We ran DFT (r2SCAN) on Ba4Nb2WO12 in R3m and found that its distance to the next valence band is 0.00 eV.

We ran DFT (r2SCAN) on KBiO₂ in C2/c, no. 15 and found that its distance to the next valence band is 0.73 eV.

We ran r2SCAN+rVV10 on Li₂SrSiTe₄ in I4̄2m, no. 121 and found that its distance to the next valence band is 0.45 eV.

When C10H11MnO3 in P21/m is calculated with r2SCAN+rVV10, the distance to the next valence band is 0.00 eV.

When NaLaSe₂ in R3̄m, no. 166 is calculated with r2SCAN+rVV10, the distance to the next valence band is 0.02 eV.

We ran r2SCAN+rVV10 on KTl₃In₂Br₆ in C2/m, no. 12 and found that its distance to the next valence band is 0.27 eV.

We ran r2SCAN+rVV10 on rhombohedral Bi2Te3 in R-3m and found that its distance to the next valence band is 0.40 eV.

When Mg(ClO₄)₂·4H₂O in C2/m, no. 12 is calculated with r2SCAN+rVV10, the distance to the next valence band is 0.05 eV.

When LiCu₃HfSe₄ in P4̄3m, no. 215 is calculated with DFT (r2SCAN), the distance to the next valence band is 0.00 eV.

We ran r2SCAN+rVV10 on RaSr₃Br₈ in I4/mmm, no. 139 and found that its distance to the next valence band is 0.00 eV.

We ran r2SCAN+rVV10 on GaPSe₃S in P1, no. 1 and found that its distance to the next valence band is 0.54 eV.

We ran r2SCAN+rVV10 on C₁₀H₇N₅O₂ in Cc, no. 9 and found that its distance to the next valence band is 0.00 eV.

We ran r2SCAN+rVV10 on Cs₂HgPdCl₆ in I4/mmm, no. 139 and found that its distance to the next valence band is 0.53 eV.

When sodium ditellurite in C2/c, no. 15 is calculated with DFT (r2SCAN), the distance to the next valence band is 0.05 eV.

We ran DFT (r2SCAN) on ordered Ba₀.₂₅Sr₀.₇₅O in Pm3̄m, no. 221 and found that its distance to the next valence band is 0.00 eV.

We ran r2SCAN+rVV10 on Cs₃YBi₂S₆ in C2/m, no. 12 and found that its distance to the next valence band is 0.24 eV.